Q: What does GGA-PBEsol give for LaTaAs in P4/nmm?
A: The ΔHf is -0.76 eV atom⁻¹.

Q: What does optB88-vdW give for Ag2HgGeS2Te2 in C2?
A: The atomic volume is 28.3 Å³/atom.

Task: estimate the rVV10 result for CdGe3I8 in R-3m.
Answer: incompressibility 19 GPa

Task: estimate the GGA-PBEsol result for Hf2TaSi6 in C222.
Answer: Debye temperature ΘD from the average sound velocity 514.7 K

Task: estimate the GGA-PBEsol result for NiSe6Br2 in P-1 (fixed PdSe6Br2 cell).
Answer: theoretical direct gap Eg,dir 0.433 eV

Task: estimate the rSCAN result for Ca2TiPbO6 in Fm-3m.
Answer: theoretical bandgap 2.65 eV

Q: What does GGA-PBEsol give for Cs2K3NaH4Br2 in Amm2 (remark: without LO-TO splitting)?
A: The highest phonon wavenumber at q = 0 (without LO–TO splitting) is 908 1/cm.

Q: What does LDA give for CaMoO4 (calcium molybdate) in Cmcm?
A: The ΔHf is -2.82 eV atom⁻¹.
In experiments on CaMoO4 (I41/a), the formation enthalpy is -2.6626 eV/atom (single crystal, 298 K).